Calculations on a Zn atom (bonded to 3 O; 2.67 Å from the defect) at interstitial H (charge -1; as a hydroxyl; nearest metals Ga at 2.4 Å, Zn at 2.7 Å, In at 2.7 Å, In at 2.9 Å and Ga at 2.9 Å) in amorphous InGaZnO₄ with a low mass density of 4.75 g cm⁻³ with DFT (r2SCAN) (remark: not checked against measurements; a learned potential made the glass; it may ionize in a larger cell; metals trap two of the electrons, and in HSE06 such forms are almost never as stable as charge +1; without the cell's charged background, about 0.2 eV higher per unit of positive charge; with the core hole its sign may differ) yield an initial-state Zn 1s binding-energy shift (relative to its element's mean in the defect-free film) of 0.23 eV and an initial-state Zn 1s binding-energy shift (relative to the same atom without the defect) of -0.28 eV. Calculations on W in place of one Ti atom 4.2 Å below the Al-terminated γ-TiAl(110) surface (indices of the four-atom cell) with rev-vdW-DF2 (remark: this method missed its lab check on pure metals) yield a substitution energy (W taken from solid W, Ti returned to solid Ti) of 0.67 eV. Calculations on gaseous SiCl3(OMe) with PBE0-D3(BJ) yield a dipole moment of 1.89 D, a HOMO energy of -9.09 eV, a computed HOMO-LUMO gap of 8.67 eV, a zero-point energy of 127.5 kJ/mol, a standard entropy at 298 K of 384 J/(mol K) and a harmonic wavenumber of the strongest infrared band of 1150 cm-1. Calculations on an isolated pair of neutral Cl and Cs atoms (lowest electronic state found, relative to the separate atoms) with scalar-relativistic r2SCAN (remark: not checked against measurements) yield an interaction energy (2 Å apart) of 1.496 eV, an interaction energy (2.2 Å apart) of -1.783 eV and an interaction energy (2.4 Å apart) of -3.485 eV.